Simulation summary

monoclinic Hf2Ti2Te3Se3 (Pm), 1/1 superlattice by LDA -> near-Fermi-level density of states (DOS, window half-width ≈ 0.4 eV) 0.653 states/eV per atom
monoclinic Cu2C2N2SeS (Pm), 1/1 superlattice by PET-OMAD-S (machine-learned potential) -> ΔE_f 0.2 eV per atom
Sc2Se3, freestanding sheet, 2L, θ = 180°, Se aligned over a deeper Se atom by WC -> computed energy band gap 1.4 eV
cubic Ti6AgAu (Pm-3), 1/1 superlattice by PBEsol -> volume 16 A^3/atom
tetragonal FeCoNi2 (P4/mmm) by HSE12s -> near-Fermi-level density of states (DOS, window half-width ≈ 0.4 eV) 0.365 states/eV per atom, spin polarization around the Fermi energy -46.78 %, max. atomic spin moment m_s 3.472 Bohr magnetons
tetragonal AgAu (P4/mmm), 3/3 superlattice by SG4 -> near-Fermi-level density of states (DOS, window half-width ≈ 0.4 eV) 0.283 states/eV per atom
InGaSSe2, freestanding sheet, bilayer, parallel stacking, Se over Se by r²SCAN+D3(BJ) -> interlayer binding energy E_b of the two sheets 0.173 J/m²
orthorhombic Ir2Co3Ni3 (Pmn21), 2/2 superlattice by PBEsol -> ΔE_f 0.0 eV per atom